Computed values

1. hydroxylated monoclinic HfO2(001), with 7.6 bridging OH per nm², etch step *Hf + *OH + HF(g) + NH3(g) → *Hf-F + H2O(g) + NH3(g) (HF turning OH into H2O, with NH3 as the proton's relay), 1.06 nm² cell: r2SCAN+rVV10 ZPE correction to the coadsorption energy of the two reactant molecules before reaction 0.16 eV, zero-point energy correction to the reaction energy, from separated reactants to separated products 0.00 eV
2. Si3N4 (amorphous, surface F: 4.3 nm⁻², surface NH: 4.3 nm⁻²), etch step (*N)3SiF + HF(g) + NH3(g) → (*N)2SiF2 + *NH + NH3(g) (HF breaking the Si-N back bond, with NH3 as the proton's relay), at the Si that starts bonded to F at 1.58, N at 1.73, N at 1.77 and N at 1.80 Å, whose 1.80 Å bond breaks, 1.16 nm² cell: r2SCAN+rVV10 (remark: one patch of a glass that a learned potential made; one site of one small amorphous model; the surface is metastable, as it has a lower form) ZPE correction to the coadsorption energy of both molecules before reaction 0.15 eV